Calculated properties

## monoclinic HfO2 (space group P21/c), F on O's site next to La on Hf's site, charge -1, spin 1/2, on the O site with 3 Hf at a mean 2.08 Å, about C1 symmetry, nucleus: O with 4 Hf at 2.12 to 2.29 Å, 2.12 Å from the atom with the most spin
PBEsol on HSE06 geometries results
remark: this charge is never the stable one
¹⁷O A_iso: -1.04 MHz
¹⁷O anisotropic hfi parameter (A∥ − a)/2: -6.18 MHz
electric quadrupole interaction constant eQV_zz/h of O-17: 0.27 MHz
net unpaired spin inside the atomic Voronoi polyhedron: 0.078 electrons

## α-aluminium oxide (space group R-3c), vacancy-Zn pair (v_Al–Zn_Al), charge -2, spin 1, about C1 symmetry, nucleus: O with 3 Al at 1.87 to 1.93 Å, with the most spin
DD-PBE0 on HSE06 geometries results
¹⁷O A_iso: -28.9 MHz
¹⁷O anisotropic hfi parameter (A∥ − a)/2: -63.9 MHz
electric quadrupole interaction constant eQV_zz/h of O-17: -13.8 MHz
net unpaired spin inside the atomic Voronoi polyhedron: 0.824 electrons